First-principles data

Calculations on substitutional antimony on the tellurium site (site 3 of 8) in HfZr₂PtTe₈ (#156) (site fraction 1/32) with GAM (remark: doubtful: it includes the strain energy of another functional's geometry) yield a substitutional energy of 1.14 eV.
Calculations on a La₃Cu₂Zn₇(100) slab (#12) (4.4 Å thin film) with HSE12s yield a work function φ of 3.14 eV.
With r2SCAN meta-GGA, we obtain for a SrCuS₂(001) slab (#63) (6.8 Å thin film) a mean nearest-neighbor separation of 2.408 angstrom, a slab thickness between the outermost nuclei of 4.632 angstrom and a shortest interatomic distance of 2.186 angstrom.
Calculations on Ga₃NAsSb (#44) with r2SCAN meta-GGA yield a density of states within about 0.2 eV of the Fermi energy of 0.173 states/eV per atom.